free-standing (001) slab of monoclinic (P21/c) ZrO2 with 6 cation layers, each face with 1 extra O in peroxide form per 27 Å² surface cell / r2SCAN+rVV10 (remark: not checked against measurements) / surface stress f along the 5.13 Å cell axis (f > 0 for tension) 2.20 N/m / surface stress ⊥ 5.13 Å cell edge (+ tensile, − compressive) 5.37 N/m / absolute in-plane shear surface stress parallel to the 5.13 Å cell edge 4.85 N/m